ScOCl (Pmmn), two-dimensional structure, 3-layer-thick film; rVV10 (remark: doubtful: two programs disagree under rVV10); hole mass (harmonic mean over directions) 0.716 m_e
Zn2Ga2Al3 (C2/m), (100) surface, 5.7 Å slab; r2SCAN (remark: doubtful); density of states within about 0.2 eV of the Fermi level 0.303 states/eV per atom